First-principles data

InAuO in P4/mmm by PBEsol+SOC → DOS within ~0.2 eV of EF 0.350 states/eV per atom, average Fermi velocity 6.006 10⁵ m/s
NiPdSi2 in P4mm, under 4.5 GPa pressure by optB88-vdW → DOS within ~0.2 eV of EF 0.274 states/eV per atom, average Fermi velocity 6.536 10⁵ m/s
CN3Ti4 in Pm-3m by GGA-PBEsol → DOS within ~0.2 eV of EF 0.364 states/eV per atom
SeTeZr in P63mc by rVV10 (remark: doubtful) → DOS within ~0.2 eV of EF 0.166 states/eV per atom
BiC2GaTi4 in P-6m2 by GGA-PBEsol → DOS within ~0.2 eV of EF 0.475 states/eV per atom
In2Zn3 in R-3m by GGA-PBEsol → DOS within ~0.2 eV of EF 0.313 states/eV per atom
CuTi in P-6m2, under 2.5 GPa pressure by SCAN → DOS within ~0.2 eV of EF 0.988 states/eV per atom, average Fermi velocity 3.173 10⁵ m/s
SnS in P63/mmc by LDA (VWN) → DOS within ~0.2 eV of EF 0.184 states/eV per atom, average Fermi velocity 5.979 10⁵ m/s
Ba2IrO4 in I4/mmm, +3% uniaxial strain along [100], other dimensions held by LDA → DOS within ~0.2 eV of EF 0.515 states/eV per atom, strain energy Es 9.447 meV per atom, applied uniaxial stress (σ > 0 for tension) 6.447 GPa
AgLiP2Y in Pmmm by GGA-PBE → DOS within ~0.2 eV of EF 0.377 states/eV per atom
C2MoZr in R-3m by GGA-PBE → DOS within ~0.2 eV of EF 0.329 states/eV per atom, average Fermi velocity 4.874 10⁵ m/s
AsAuMn in P4/nmm by LDA (remark: not the ground state; doubtful) → DOS within ~0.2 eV of EF 0.500 states/eV per atom
BaSb2 in P21/m, uniaxial strain ε = +2.4% along [001] by GGA-PBE (remark: doubtful) → DOS within ~0.2 eV of EF 0.134 states/eV per atom
ZnGeSi2P4 in I-4 by AM05 → DOS within ~0.2 eV of EF 0.243 states/eV per atom
GeNiPd3Si3 in Pm by LDA → DOS within ~0.2 eV of EF 0.289 states/eV per atom
CN3Nb2Ti2 in Pmmm, uniaxial strain ε = -1% along [010] by GGA-PBEsol → DOS within ~0.2 eV of EF 0.399 states/eV per atom, strain energy Es 2.264 meV per atom, applied uniaxial stress (σ > 0 for tension) -6.697 GPa